Calculated properties

The point defect Br_{S} in ordered Mg0.75Zn0.25S0.5Te0.5 (Cmm2) (1 of 8 replaced) was studied in PBEsol, where its a equals 8.619 Å, its b-axis length equals 8.541 Å, its lattice parameter c equals 5.865 Å, its avg. dopant–NN distance (4 neighbors) equals 2.873 Å and its relative change in mean atomic volume equals 2.254 %.

Within PBE, Si3C(11-20) surface (R3m) (6.8 Å thick layer) is found to have a work function Φ of 4.75 eV.

Within PBE, a (10-10) slab of CdTe (cadmium telluride) (approximately 12 Å thick, with Se on the outermost Te sites) is found to have an ionization potential of 5.45 eV.

The neutral point defect V_{Si} (site 1 of 4) in TiTaSi4 (Amm2) (30-atom supercell, referenced to the pure elements) was studied in r2SCAN+D3(BJ) (remark: doubtful: it includes the strain energy of another functional's geometry), where its formation enthalpy equals -0.47 eV.